InTaO4 (space group C2/m)
functional: derived from HSE06, and from the study of self-trapping (r2SCAN, with the carrier's self-interaction removed), with any spin-orbit correction
calculated band gap, with any spin-orbit shift, less the depth of the self-trapped hole's level: 3.33 eV

NiGa7Al24N32 (space group Cm)
functional: r2SCAN
shear modulus: 125 GPa
Young's modulus: 312 GPa

Cu2MgGeTe4 (space group I-42m)
functional: HSE06
calculated least direct gap: 0.94 eV
calculated band gap with spin-orbit coupling: 0.66 eV

BaGa2B2O7 (space group Cmcm)
functional: an estimate of Ce³⁺'s light (r2SCAN+U ΔSCF and a learned potential's force constants, scaled to measurement)
estimated energy of Ce³⁺'s 5d-4f emission: 4.21 eV

LiNb2S4 (space group P-3m1)
functional: r2SCAN
shear modulus: 34 GPa
Young's modulus: 82 GPa

ZrAl2Ge (space group I4/mmm), (001) face
functional: r2SCAN
surface energy: 1.27 J/m2

Ba8Zr7TiO24 (space group P4mm)
functional: r2SCAN0
volume: 14.4 Å³/atom

ordered Mg1.875Hg0.125TaN3 (space group P1)
functional: r2SCANh
volume: 13.3 Å³/atom

CoAuSn2 (space group P-3m1), (01-11) surface, no spin
functional: RPBE
surface energy: 0.81 J/m2

Na3SnTaSi3O12 (space group Cc)
functional: r2SCAN+rVV10
volume: 12.8 Å³/atom

Fe3Co4Si (space group I4/mmm), V_Co^{0}, Co-rich
functional: r2SCAN
defect formation energy: 1.59 eV

Na2Sn4O9 (space group P-3c1)
functional: a fit to the RPA's screening (on r2SCAN's bands)
inverse range of the screening: 1.38 Å⁻¹

stannite CuZn2GaS4
functional: r2SCAN+rVV10
energy of formation: -0.84 eV/atom

CoAl15Sn8O32 (space group P1)
functional: r2SCAN
shear modulus: 29 GPa
Young's modulus: 74 GPa

pyrite-type NiS2
functional: r2SCAN
bulk modulus: 94 GPa
expt.: bulk modulus = 109 GPa (vaesite, linear P-V fit to 4 GPa, static compression)

Zr5Sb3O (space group P6_3/mcm)
functional: r2SCAN, at 300 K with vibrations
volume at 300 K with vibrations by r2SCAN: 19.85 Å³ per atom